| formula | space group | case | theory | remark | result |
|---|---|---|---|---|---|
| cubic Y2O3 | Ia-3 | C on O's site | r²SCAN | - | net atomic charge of C from Bader analysis, defect charge state +4 1.07 e; net atomic charge of C from Bader analysis, defect charge state +3 0.40 e; net atomic charge of C from Bader analysis, defect charge state +2 -0.18 e; net atomic charge of C from Bader analysis, defect charge state 0 -1.34 e; net atomic charge of C from Bader analysis, defect charge state -1 -1.78 e; net atomic charge of C from Bader analysis, defect charge state -2 -2.17 e |
| otherwise H-covered 3C-SiC(001)-2×1 | - | reaction C2H2(g) → C2H2* (addition to dangling bonds; one C atom bonds to each site) at the two atoms of one dimer (bare Si and bare Si), 1.52 nm² cell | r2SCAN+rVV10 | the saddle may be that of another motion | TS bond distance C-Si, shorter of the two bonds formed in the reaction 1.87 angstrom; distance between C and Si at the transition state, the longer of two bonds the reaction forms 4.29 angstrom; lower bound on the magnitude of the imaginary frequency at the transition state 59 1/cm |